First-principles data

| Formula | Space group | System | Theory | Remark | Result |
|---|---|---|---|---|---|
| Na2ScInCl6 | R3 | ε_[1-100] = +2.25%, uniaxial | MACE-MPA-0 (machine-learned potential) | - | V/N 29 Å^3/atom |
| Nb2W2S7Se | P3m1 | - | r2SCAN+D3(BJ) | - | formation energy -1.1 eV atom⁻¹ |
| LaAlSe3 | R-3c | - | DD-PBE0 | - | computed smallest valence-to-conduction band gap at the same k-point 1.113 eV |
| Mn5SeTe4 | I-4m2 | spins ferromagnetic | HSE06 | - | magnetization M 2.5 μ_B/atom |
| FrKMnF5 | Pmmm | - | PBEsol | doubtful | electron band mass 8.58 mₑ |
| FeCN2 | P-6m2 | - | SevenNet-l3i5 (machine-learned potential) | - | formation energy 0.1 eV atom⁻¹ |
| CaPb3Ge2O8 | C2 | +0.5% uniaxial strain along [010] | r2SCAN+SOC | - | electron band mass 1.24 mₑ |
| PtCoPb2O6 | R-3 | - | r2SCAN | - | V/N 12 Å^3/atom |
| Ca3TeO6 | R-3 | - | MACE-MPA-0 (machine-learned potential) | - | formation energy -2.5 eV atom⁻¹ |
| Li3AsO4 | P-43n | +3% (001) biaxial strain, out-of-plane dimension fixed | LAK | - | strong-absorption onset (α = 10 μm⁻¹) 5.786 eV; optical reflectance for 589 nm light 6.581 %; refractive index n (λ = 589 nm) 1.690; extinction coefficient κ (λ = 589 nm) 0.000; refractive index n (λ = 193 nm) 2.031; extinction coefficient κ (λ = 193 nm) 0.272 |
| Hf2LiNi3Al2 | P3m1 | at the lattice parameters of Hf2PdNi3Al2 | PBEsol | - | DOS within ~0.2 eV of EF 0.631 states/eV per atom |
| Li2Pb2Se3 | C2/m | - | HSE06 | - | computed smallest valence-to-conduction band gap at the same k-point 1.530 eV |